First-principles data

crystal	system	functional	remark	result
amorphous SiO2 with 4.1 OH per nm²	reaction O-H* + Ru(EtCp)2 → O-Ru(EtCp)* + EtCpH (Ru(EtCp)2 = bis(ethylcyclopentadienyl)ruthenium) at a full inhibitor layer of benzotriazole (bound by benzotriazole + OH* → C6H4N3* + H2O; 2.1 per nm²), 1.45 nm² cell	r²SCAN+rVV10	not checked against measurements; an unconfirmed saddle; one patch of a glass that a learned potential made; the slab has a lower form	transition-state energy (relative to the separated reactants) 1.44 eV; activation barrier (from the adsorbed state) 2.49 eV
a-Si$_3$N$_4$ slab terminated by NH$_2$ (4.3 nm⁻²) and NH (4.3 nm⁻²)	reaction [C2H4S2]H* + HfCl4 → [C2H4S2]HfCl3* + HCl at a full inhibitor layer of 1,2-ethanedithiol (bound by ethanedithiol + NH2* → C2H5S2* + NH3; 3.4 per nm²), less one molecule per cell,, 1.16 nm² periodic slab model	ωB97M-V//r²SCAN+rVV10	not checked against measurements; a lower path may exist; its edge-sharing tetrahedra may be unusually reactive; one patch of a glass that a learned potential made; the reference layer relaxed to a lower form; the slab has a lower form	transition-state energy (relative to the separated reactants) 0.24 eV; activation barrier (from the adsorbed state) 1.72 eV
clean (0001) surface of ruthenium	reaction [C6H13S]* + Ru(EtCp)2 → EtCp* + [C6H13S]Ru(EtCp) (Ru(EtCp)2 = bis(ethylcyclopentadienyl)ruthenium) at a full inhibitor layer of hexanethiol (bound by HexSH → C6H13S* + ½ H2; 5.7 per nm²), less one molecule per cell,, 1.57 nm² periodic slab model	rev-vdW-DF2//r²SCAN+rVV10	not checked against measurements; an inhibitor lifts off the surface, over an unknown barrier; includes a rearrangement of the surface; the top may be a constrained point on the way into the layer	transition-state energy (relative to the separated reactants) 3.32 eV